{"formula": "low-density non-crystalline InGaZnO4 (mass density 4.75 g/cm³)", "case": "O atom (neighbours Ga at 1.85 Å (which has 4 O), Ga at 1.88 Å (4 O), In at 2.20 Å (6 O)), quenched structure 6, no defects", "xc": "r2SCAN", "remark": "not checked against measurements; a learned potential made the glass", "initial-state O 1s core-level binding energy shift relative to the O average in the defect-free film [eV]": -0.25}